{"formula": "Al2IrPt", "sg": "P4/mmm", "xc": "HSE06", "computed bandgap energy [eV]": 0.00}
{"formula": "Ag2YZn2", "sg": "I4/mmm", "case": "-2.4% biaxial strain in the (110) plane", "xc": "r²SCAN", "lowest q = 0 optical phonon frequency ν_opt (minus sign if imaginary) [1/cm]": 93.08}
{"formula": "BrI2La", "sg": "Cmcm", "case": "+1.5% biaxial strain in the (010) plane", "xc": "rVV10", "lowest q = 0 optical phonon frequency ν_opt (minus sign if imaginary) [1/cm]": 46.76}
{"formula": "CuGe2La2Pd", "sg": "P-6m2", "case": "at 3 GPa", "xc": "optPBE-vdW", "electronic density of states near the Fermi level (within about 0.2 eV) [states/eV per atom]": 0.699}
{"formula": "ordered MgSn0.5Si0.5P2", "sg": "I-4", "xc": "rVV10", "lowest q = 0 optical phonon frequency ν_opt (minus sign if imaginary) [1/cm]": 103.0}
{"formula": "ZrTiB4", "sg": "P6/mmm", "case": "2 + 2 superlattice", "xc": "WC", "volume per atom [Å³ per atom]": 9.2}
{"formula": "ordered Cd0.75Hg0.25SbAs", "sg": "R3m", "case": "+4.5% biaxial strain in the (0001) plane", "xc": "r²SCAN", "lowest q = 0 optical phonon frequency ν_opt (minus sign if imaginary) [1/cm]": 33.28}
{"formula": "SSc2Si", "sg": "R-3m", "xc": "r²SCAN", "lattice constant a [Å]": 3.753, "length of lattice vector c [Å]": 18.97, "density [g cm⁻³]": 3.231, "mean nearest-neighbour distance [Å]": 2.680}